## adsorbed pyridine on the bare Cu(111) surface, coverage 1.14 per nm², intact
r2SCAN+rVV10 results
shortest bond from adsorbate N to surface Cu: 2.06 Å